Calculated properties

compound	space group	method	result
V4ZnSnC2	P-6m2	r2SCAN meta-GGA	nearest-neighbour bond length d(V–C) 2.02 Å; nearest-neighbour bond length d(V–Zn) 2.74 Å; nearest-neighbour bond length d(V–Sn) 2.86 Å
RaAc2PtO5	P4/mbm	r2SCAN meta-GGA	nearest-neighbour bond length d(Pt–O) 2.03 Å; nearest-neighbour bond length d(Ac–O) 2.44 Å; nearest-neighbour bond length d(Ra–O) 3.02 Å
CrPd15In4	P4/mmm	r2SCAN meta-GGA	nearest-neighbour bond length d(Cr–Pd) 2.74 Å; d_NN(Pd–Pd) 2.74 Å; nearest-neighbour bond length d(Pd–In) 2.81 Å
Na3Bi(AsO4)(BO3)	P21/m	r2SCAN meta-GGA	nearest-neighbour bond length d(B–O) 1.33 Å; nearest-neighbour bond length d(As–O) 1.67 Å; nearest-neighbour bond length d(Bi–O) 2.19 Å; nearest-neighbour bond length d(Na–O) 2.29 Å
Sr2Ag2Sn3	C2/m	r2SCAN meta-GGA	nearest-neighbour bond length d(Ag–Sn) 2.88 Å; nearest-neighbour bond length d(Sr–Ag) 3.29 Å
K2LiBi	Cmcm	r2SCAN+rVV10	nearest-neighbour bond length d(Li–Bi) 2.74 Å; d_NN(K–K) 3.59 Å
Ra2ZnF6	I4/mmm	r2SCAN meta-GGA	nearest-neighbour bond length d(Zn–F) 1.93 Å; nearest-neighbour bond length d(Ra–F) 2.68 Å
ZrNbCu2Ge4	P4mm	r2SCAN meta-GGA	nearest-neighbour bond length d(Cu–Ge) 2.46 Å; d_NN(Ge–Ge) 2.63 Å; nearest-neighbour bond length d(Nb–Ge) 2.75 Å; nearest-neighbour bond length d(Zr–Ge) 2.77 Å
TaPd6Cu	P4/mmm	r2SCAN meta-GGA	nearest-neighbour bond length d(Ta–Pd) 2.73 Å; d_NN(Pd–Pd) 2.74 Å; nearest-neighbour bond length d(Pd–Cu) 2.75 Å
tetragonal Na3SbS4	P-421c	r2SCAN meta-GGA	nearest-neighbour bond length d(Sb–S) 2.34 Å; nearest-neighbour bond length d(Na–S) 2.89 Å
CsPbCrCl6	P312	r2SCAN+U+rVV10	nearest-neighbour bond length d(Cr–Cl) 2.37 Å; nearest-neighbour bond length d(Pb–Cl) 2.87 Å; nearest-neighbour bond length d(Cs–Cl) 3.42 Å
Rb2K2HgP2	R-3m	r2SCAN+rVV10	nearest-neighbour bond length d(Hg–P) 2.38 Å; nearest-neighbour bond length d(Rb–P) 3.38 Å; nearest-neighbour bond length d(K–P) 3.40 Å